LDA gives Gd-substituted polar orthorhombic Hf<sub>0.5</sub>Zr<sub>0.5</sub>O<sub>2</sub> with Gd on 6.25% of cation sites and 1.56% of the O sites vacant to compensate it (single-domain (001) epitaxial film at +1% in-plane biaxial strain, single Hf<sub>15</sub>Zr<sub>15</sub>Gd<sub>2</sub>O<sub>63</sub> SQS, 1 ∥ long axis, 3 ∥ polarization defined relative to the fluorite phase) (remark: not checked against measurements) a piezoelectric tensor element e33 of -1.82 C m⁻², a piezoelectric tensor element e31 of -1.38 C m⁻², a piezoelectric tensor element e32 of -1.54 C m⁻², a piezoelectric tensor element e15 of -0.23 C m⁻² and a piezoelectric tensor element e24 of 0.64 C m⁻².

r2SCAN+rVV10 gives polar orthorhombic (Pca21) ZrO<sub>2</sub> with Ti on 6.25% of the cation sites (single-domain (001) epitaxial film at +3% in-plane biaxial strain, single Zr<sub>30</sub>Ti<sub>2</sub>O<sub>64</sub> SQS, 1 ∥ long axis, 3 ∥ polarization defined relative to the fluorite phase) (remark: not checked against measurements) a piezoelectric tensor element e33 of -2.59 C m⁻², a piezoelectric tensor element e31 of -4.11 C m⁻², a piezoelectric tensor element e32 of -2.64 C m⁻², a piezoelectric tensor element e15 of -0.77 C m⁻² and a piezoelectric tensor element e24 of 0.51 C m⁻².

HSE06 gives wurtzite GaN with Sc on 16.7% of the cation sites, with the dopants filling adjacent basal planes in turn (stress-free, Ga40Sc8N48 cell, single domain) (remark: not checked against measurements) a piezoelectric tensor element e33 of 0.84 C m⁻², a piezoelectric tensor element e31 of -0.38 C m⁻², a piezoelectric tensor element e15 of -0.33 C m⁻² and a piezoelectric stress constant e<sub>31</sub>,f of a clamped thin film of -0.64 C m⁻².

LDA gives polar orthorhombic (Pca21) ZrO<sub>2</sub> with Si on 6.25% of the cation sites (single-domain (001) epitaxial film at -3% in-plane biaxial strain, single Zr<sub>30</sub>Si<sub>2</sub>O<sub>64</sub> SQS, 1 ∥ long axis, 3 ∥ polarization defined relative to the fluorite phase) (remark: not checked against measurements; functionals disagree widely) a piezoelectric tensor element e33 of -0.40 C m⁻².

r2SCAN+rVV10 gives wurtzite AlN doped with 16.7% La on the cation sites ((0001) growth plane, +1% biaxial strain, one quasi-random Al<sub>40</sub>La<sub>8</sub>N<sub>48</sub> simulation cell, free of domain walls) (remark: not checked against measurements) a piezoelectric tensor element e33 of 1.33 C m⁻², a piezoelectric tensor element e31 of -0.53 C m⁻², a piezoelectric tensor element e15 of -0.50 C m⁻² and a piezoelectric stress constant e<sub>31</sub>,f of a clamped thin film of -0.99 C m⁻².

r2SCAN predicts that polar orthorhombic (Pca21) HfO<sub>2</sub> with La on 6.25% of the cation sites and Nb on 6.25% of the cation sites (unstressed, one Hf<sub>28</sub>La<sub>2</sub>Nb<sub>2</sub>O<sub>64</sub> special quasi-random structure, single-domain, long axis labelled 1, positive 3 along the polarization relative to the fluorite parent phase) (remark: not checked against measurements) has a piezoelectric tensor element e33 of -1.51 C m⁻², a piezoelectric tensor element e31 of -2.32 C m⁻², a piezoelectric tensor element e32 of -1.57 C m⁻², a piezoelectric tensor element e15 of -0.36 C m⁻² and a piezoelectric tensor element e24 of 0.67 C m⁻².

r2SCAN predicts that Ba-substituted polar orthorhombic Hf<sub>0.5</sub>Zr<sub>0.5</sub>O<sub>2</sub> with Ba on 3.12% of cation sites and 1.56% of the O sites vacant to compensate it (single-domain (001) epitaxial film at -3% in-plane biaxial strain, single Zr<sub>16</sub>Hf<sub>15</sub>BaO<sub>63</sub> SQS, 1 ∥ long axis, 3 ∥ polarization defined relative to the fluorite phase) (remark: not checked against measurements; functionals disagree widely) has a piezoelectric tensor element e33 of -0.43 C m⁻².

r2SCAN+rVV10 predicts that wurtzite ZnO doped with 25% Cd on the cation sites (stress-free, Zn<sub>36</sub>Cd<sub>12</sub>O<sub>48</sub> SQS supercell, one configuration, monodomain) (remark: not checked against measurements) has a piezoelectric tensor element e33 of 1.46 C m⁻², a piezoelectric tensor element e31 of -0.68 C m⁻², a piezoelectric tensor element e15 of -0.54 C m⁻² and a piezoelectric stress constant e<sub>31</sub>,f of a clamped thin film of -1.57 C m⁻².